singly coordinated O bonded to one Hf near the a-HfO₂/monolayer WSe₂ interface, z = 1.3 Å into amorphous HfO₂, with z = 0 at interface 1
functional: TASK
remark: one site in one model; a metastable level in HSE06; the same calculation in HSE06 missed its lab check
CTL (+1/0) referenced to the VBM of single-layer WSe₂: 0.21 eV

an O dangling bond (backed by one Al) near the interface of amorphous Al2O3 on monolayer WSe2, 1.0 Å into the amorphous Al2O3 from interface 2
functional: HSE06+D3(BJ)
remark: one site in one model; one charge is only metastable; a nearby site is lower; a lower state of another sort isn't counted; the defect moves or rebonds away from this site; not converged with the cell's size; this method missed its lab check
CTL (+1/-1) referenced to the VBM of single-layer WSe₂: -0.20 eV
transition level below conduction band of monolayer WSe2 (+1/-1): 1.95 eV
(+1/-1) charge transition level above the VBM of amorphous Al₂O₃: 2.02 eV
trap level (+1/-1) below E_C of a-Al₂O₃: 3.42 eV